Simulation summary

Within PBE, the neutral point defect V_I (4-fold site) in orthorhombic CsCu2I3 (Cmcm, #63) (24-atom host supercell, chemical potentials taken from the elemental phases) is found to have a formation enthalpy of 2.20 eV.